Calculated properties

r2SCAN gives substitutional carbon (C_O) near the interface in an amorphous HfO2-on-In3GaZn2O8 stack, both layers amorphous (depth in a-In3GaZn2O8 = 2.5 Å, relative to interface 1) (remark: one site in one model; one charge is only metastable; the glass itself may hold the carrier; includes a wider rearrangement of the stack; its depth differs with its charge; the same calculation in HSE06 missed its lab check) an ε(+6/+4) − E_VBM, a-In3GaZn2O8 of 1.56 eV, an ε(+4/+2) − E_VBM, a-In3GaZn2O8 of 1.78 eV and an ε(+2/-2) − E_VBM, a-In3GaZn2O8 of 1.95 eV.
HISS gives substitutional zinc (Zn_Al) near the interface in an amorphous Al2O3-on-In3GaZn2O8 stack, both layers amorphous (at a depth of 1.3 Å in amorphous Al2O3 from interface 1, 4-fold coordinated by O) (remark: one site in one model; a metastable level in HSE06; the same calculation in HSE06 missed its lab check) an ε(0/-1) − E_VBM, a-In3GaZn2O8 of 1.29 eV.